transition-state theory on optB88-vdW//r2SCAN+rVV10 run on methylated amorphous SiO2 (a model of SiOCH), with 2.8 Si-CH3 and 1.4 OH per nm², reaction O-H* + SiMe3(NMe2) → O-SiMe3* + HNMe2 (SiMe3(NMe2) = (dimethylamino)trimethylsilane), 1.45 nm² cell, gas at 10 Pa (remark: r2SCAN+rVV10 missed its lab check on sticking probabilities; one patch of a glass that a learned potential made; the slab may have a lower form) finished: Arrhenius activation energy of the reaction from the adsorbed state (250 °C) = 0.55 eV, log10 of the rate constant of the reaction from the adsorbed state in s⁻¹ (250 °C) = 6.6, log10 of the reverse rate constant in s⁻¹ (250 °C) = -0.5, log10 of the reaction probability per collision (250 °C) = -3.1